Computed values

Formula; Symmetry; System; Functional; Remark; Theoretical smallest direct gap [eV]; experimental value
lanarkite-type lead oxymolybdate; -; +3% uniaxial deformation along [100]; HSE06@PBE; -; 4.192; -
B1 barium monotelluride; -; +1.2% uniaxial deformation along [001]; PBEsol; -; 1.946; -
In4TeSe2S; P3m1; -; HSE06@PBE; -; 0.773; -
ZrWO5; I4mm; at 5 GPa; PBE; -; 1.531; -
SnSi3C4; P3m1; +3% biaxial strain in the (0001) plane; PBEsol; -; 2.475; -
GeSi2N4; Cc; -2% biaxial strain in the (001) plane; HSE06@PBE; -; 5.030; -
MoSeTe; P-3m1; -; HSE06@PBE; -; 1.678; -
TlGeI3; R3m; +1.6% uniaxial strain along [0001], other dimensions held; HSE06@PBE; -; 1.412; -
SnMgSTe; R3m; -1.5% biaxial strain in the (0001) plane; rev-vdW-DF2; doubtful: the gap is so narrow that the bands may be crossed or inverted; 0.906; -
CdHgBr4; P-4m2; -; HSE06@PBE; -; 2.785; -
10H-ZnS; P63mc; -; LDA; -; 2.379; ZnS (zincblende, F-43m): band gap = 3.7 eV (300 K)
InGaAl2S5O; P1; +3% biaxial strain in the (001) plane; r2SCAN; -; 1.640; -